With MS-B86bl, we obtain for Ta substituting for Ti (12-fold site) in Ti5Co2 [P-1] (1 in 20) (remark: doubtful: it includes the strain energy of another functional's geometry) a substitution energy of 0.4 eV.
With r²SCAN, we obtain for Zn substituting for Ga in Fe5Ga [C2/m] (1 in 4) a substitution energy of 0.4 eV.